Simulation summary

We ran r²SCAN with HSE06 band edges on Mg on Ti's site in LiNbO3-type MgTiO3 (R3c) and found that its (-1/-2) defect level above the top of the valence band is 1.48 eV and its (-1/-2) defect level below the bottom of the conduction band is 3.63 eV.